Calculated properties

When C2H12Ga2N2 [P21/c] is calculated with rVV10 (remark: doubtful), the hole effective mass (harmonic mean over directions) is 2.177 m_0.
We ran DFT-PBEsol on KVCl6 [F-43m] (+2% uniaxial strain along [111], other dimensions held) (remark: doubtful) and found that its hole effective mass (harmonic mean over directions) is 1.569 m_0.
When Mo3WTe8 [Imm2] (uniaxial strain ε = -0.8% along [100]) is calculated with DFT (LDA), the hole effective mass (harmonic mean over directions) is 1.412 m_0, the energy difference ΔE with respect to the unstrained lattice is 0.667 meV atom⁻¹ and the uniaxial tensile stress (negative in compression) is -1.103 GPa.
We ran rVV10 on SnBr4 [C2/c] (under 8 GPa pressure) and found that its hole effective mass (harmonic mean over directions) is 0.481 m_0.
When 2H-LiTaS2 (uniaxial strain ε = -1.5% along [1-100]) is calculated with DFT-PBEsol, the hole effective mass (harmonic mean over directions) is 0.623 m_0, the energy difference ΔE with respect to the unstrained lattice is 2.287 meV atom⁻¹ and the uniaxial tensile stress (negative in compression) is -3.008 GPa.
We ran DFT-r2SCAN on HfO2 [P4_2/nmc] (uniaxial strain ε = +0.8% along [110]) (remark: doubtful) and found that its hole effective mass (harmonic mean over directions) is 1.567 m_0.
When Cs2UO2Cl4 [C2/m] (+2.25% biaxial strain in the (001) plane) is calculated with DFT-HSE06 (remark: doubtful: the differences between the cells may be largely numerical noise or rounding), the hole effective mass (harmonic mean over directions) is 4.971 m_0.
We ran rVV10 on C10H6Ga2F4N4 [C2/m] (remark: doubtful) and found that its hole effective mass (harmonic mean over directions) is 2.227 m_0.
When Sr2Te3 [P-1] (on the lattice of Sr2Se3) is calculated with MGGAC (remark: doubtful), the hole effective mass (harmonic mean over directions) is 0.242 m_0.
We ran r²SCAN+rVV10 on PoBiBr [P3m1] (uniaxial strain ε = +2% along [11-20]) and found that its hole effective mass (harmonic mean over directions) is 0.893 m_0, its median of the optical transition energies is 3.260 eV, its energy difference ΔE with respect to the unstrained lattice is 1.639 meV atom⁻¹ and its uniaxial tensile stress (negative in compression) is 0.743 GPa.
When TiSi2O6 [C222] (under 5 GPa pressure) is calculated with optB88-vdW (remark: doubtful), the hole effective mass (harmonic mean over directions) is 1.931 m_0.
When In2CS [I-42d] is calculated with DFT-PBEsol, the hole effective mass (harmonic mean over directions) is 0.169 m_0, the polycrystalline shear modulus in the Voigt-Reuss-Hill approximation is 37.78 GPa, the Hill-averaged Young's modulus is 98.82 GPa, the elastic tensor component C11 is 118.7 GPa and the elastic tensor component C12 is 69.57 GPa.
We ran r²SCAN+D4 on C8H26Al2N4 [P-1] (at 4.5 GPa) (remark: doubtful) and found that its hole effective mass (harmonic mean over directions) is 3.313 m_0.
When wurtzite CdS ((10-10) plane strained biaxially by +1%) is calculated with rSCAN, the hole effective mass (harmonic mean over directions) is 0.392 m_0. When unstrained CdS (P63mc) is measured, the hole mass is 0.8 m_e (300 K).
We ran GLLB-SC on TlHBr2 [I4/mcm] and found that its hole effective mass (harmonic mean over directions) is 0.706 m_0.
When HfSn2S5Se [Cm] (at 0.5 GPa) is calculated with DFT (LDA) (remark: doubtful), the hole effective mass (harmonic mean over directions) is 0.405 m_0.
When YScO4 [Cm] ((001) in-plane biaxial strain of +1%, no out-of-plane cell relaxation) is calculated with DFT-r2SCAN, the hole effective mass (harmonic mean over directions) is 1.951 m_0, the energy difference ΔE with respect to the unstrained lattice is 2.504 meV atom⁻¹ and the mean in-plane stress σ∥ (positive = tensile) is 3.861 GPa.
We ran PBEsol+D3(BJ) on C4H4O2 [P21] (at 1.5 GPa) (remark: doubtful) and found that its hole effective mass (harmonic mean over directions) is 2.761 m_0.
We ran DFT-PBEsol on Li2CdSiSe2Te2 [Fmm2] (remark: doubtful) and found that its hole effective mass (harmonic mean over directions) is 0.667 m_0.
We ran GLLB-SC on C18H16N4O2 [P-1] (at 4 GPa) and found that its hole effective mass (harmonic mean over directions) is 3.304 m_0.
When PbZnTe2 [R3m] (+2% biaxial strain in the (0001) plane) is calculated with SG4, the hole effective mass (harmonic mean over directions) is 0.410 m_0.
When Ca2ScAsO6 [Fm-3m] is calculated with DFT-r2SCAN (remark: doubtful), the hole effective mass (harmonic mean over directions) is 1.177 m_0.
We ran DFT-PBEsol on Ga3Al4As4Sb3 [R3m] and found that its hole effective mass (harmonic mean over directions) is 0.128 m_0.
When Ga8AsP3Sb4 [C2] is calculated with DFT-r2SCAN, the hole effective mass (harmonic mean over directions) is 0.144 m_0.
When C12H10Cl2HgN2O4 [P-1] (under 1 GPa pressure) is calculated with HSE06+D3(BJ) (remark: doubtful), the hole effective mass (harmonic mean over directions) is 1.750 m_0.
When 4H-ZnS [P63mc] is calculated with vdW-DF2, the hole effective mass (harmonic mean over directions) is 0.393 m_0. When ZnS (phase not stated) is measured, the hole mass is 0.59 m_e.
When Pb3AsO4F3 [P1] is calculated with DFT-PBEsol (remark: doubtful), the hole effective mass (harmonic mean over directions) is 1.681 m_0.
We ran DFT-HSE06 on gamma-WO3 and found that its hole effective mass (harmonic mean over directions) is 1.665 m_0.
We ran DFT-PBEsol on Au8SiGe3S12 [P1] and found that its hole effective mass (harmonic mean over directions) is 1.232 m_0.
When RbAlP [C2/m] (uniaxial strain ε = -0.8% along [010]) is calculated with GLLB-SC, the hole effective mass (harmonic mean over directions) is 0.589 m_0.
When chalcopyrite AgGaS2 is calculated with DFT-HSE06, the hole effective mass (harmonic mean over directions) is 0.566 m_0.
We ran rVV10 on C30H18 [P2_1/c] (under 6 GPa pressure) (remark: doubtful: the cell isn't fully relaxed) and found that its hole effective mass (harmonic mean over directions) is 0.782 m_0.